Calculated properties

With revTPSS, we obtain for lead hafnate (PbHfO3) (#99) a ΔHf of -2.60 eV per atom.
With vdW-DF2, we obtain for MnNiTi2O6 (R3) (remark: not the ground state; doubtful: it includes the strain energy of another functional's geometry) a ΔHf of -2.57 eV per atom.